First-principles data

PBE predicts that an Ag4GeCS6(010) slab in Cm, monoclinic (17.7 Å film) has an ionization potential of 5.53 eV. PBE gives the (11-20) surface of Zn2SeTe in R3m (8.3 Å film) an ionization potential of 5.41 eV. HSE06@PBE predicts that a LiAlO2(001) slab in P41212, tetragonal (4.7 Å film) has an ionization potential of 7.37 eV. HSE06@PBE predicts that an isolated sheet of WSeS in P-3m1, trigonal (2 layers) has an ionization potential of 5.79 eV. r²SCAN predicts that an isolated sheet of ZrTi2SnS8 in P2, monoclinic (2 layers) (remark: doubtful: the cells may differ in a second way, such as a distortion that only some of them made, so their differences needn't come from the stated change) has an ionization potential of 6.59 eV. AM05 predicts that a tetragonal HfO2(100) slab (3.6 Å film) has an ionization potential of 5.98 eV. LDA gives a diamond cubic Si(111) slab in Fd-3m, cubic (9.4 Å film, hydrogen-capped) an ionization potential of 4.93 eV. HSE06@PBE predicts that a Ga2AlAs3(010) slab in Cmc21, orthorhombic (10.4 Å film) has an ionization potential of 5.40 eV. WC predicts that the (010) surface of BaAg2SnS4 in I222 (10.7 Å film) has an ionization potential of 5.44 eV. HSE06@PBE gives an isolated sheet of CaH4CdO4 in P2/m, monoclinic (3 layers) an ionization potential of 5.89 eV. HSE06@PBE predicts that an In2Al3P4As(100) slab in Imm2, orthorhombic (8.0 Å film) has an ionization potential of 5.97 eV. PBEsol gives an ordered CdS0.5Se0.5(11-20) slab in P3m1, trigonal (6.3 Å film) an ionization potential of 5.95 eV. r²SCAN predicts that a zinc-blende HgSe(110) slab (10.9 Å film) has an ionization potential of 5.48 eV. In experiments on HgSe (F-43m), the ionisation energy is 5.8 eV (photoelectric threshold). r²SCAN predicts that a B2NAs(010) slab in C2/m, monoclinic (5.3 Å film) has an ionization potential of 5.46 eV. PBEsol predicts that a Cd3S2Se(010) slab in Imm2, orthorhombic (12.6 Å film) has an ionization potential of 5.77 eV. PBEsol predicts that an Al6As3SbP2(010) slab in Cm, monoclinic (12.1 Å film) has an ionization potential of 5.13 eV. PBE+D3 predicts that an isolated sheet of SnBiSbTe4 (remark: doubtful) has an ionization potential of 4.87 eV. WC gives a rutile SnO2(001) slab in P42/mnm, tetragonal (8.0 Å film) an ionization potential of 6.48 eV. Experiment gives SnO2 (P42/mnm) an ionisation energy of 8.6 eV. HSEsol gives a Cd dopant on a Ga site (Cd_{Ga}) (site 3 of 6) in a sheet of Ga6SeS5 (1 in 18) (remark: doubtful) an ionization potential of 6.56 eV. r2SCAN+D3(BJ) predicts that an isolated sheet of ordered GaSe0.75S0.25 in Cm, monoclinic (4 layers) (remark: doubtful) has an ionization potential of 5.40 eV. PBEsol predicts that a Sr2CuO3(010) slab in Immm, orthorhombic (7.8 Å film) has an ionization potential of 3.60 eV. HSE06@PBE predicts that the (10-10) surface of Cs2ClBr in R-3m (7.4 Å film) has an ionization potential of 5.92 eV. PBEsol predicts that a CaV2O6(110) slab in C2/m, monoclinic (13.7 Å film) has an ionization potential of 7.36 eV. PBE gives the (11-20) surface of SrZn2As2 in P-3m1 (6.4 Å film) an ionization potential of 3.88 eV. r2SCAN+D3(BJ) predicts that an isolated sheet of BiTeI in P3m1, trigonal (2 layers) (remark: doubtful) has an ionization potential of 5.33 eV. r²SCAN predicts that the (100) surface of Sr2HfSnO6 in I4/m (8.7 Å film) has an ionization potential of 6.23 eV. HSE06@PBE predicts that an alpha-LiSiNO(100) slab (5.2 Å film) has an ionization potential of 6.76 eV. PBEsol predicts that an ordered InSb0.5As0.5(010) slab in Cm, monoclinic (6.7 Å film) has an ionization potential of 4.74 eV. PBE gives an ordered CsCl0.2Br0.8(100) slab in I4/m, tetragonal (16.9 Å film) an ionization potential of 5.16 eV. r²SCAN gives the (10-11) surface of lonsdaleite (C) in P63/mmc (16.4 Å film, hydrogen-capped) an ionization potential of 2.97 eV. HSE03 predicts that an ordered Mg0.25Zn0.75O(11-20) slab in P3m1, trigonal (8.1 Å film) has an ionization potential of 6.82 eV. HSE06@PBE gives the (100) surface of Al3PAs2 in I-4m2 (7.9 Å film) an ionization potential of 5.89 eV.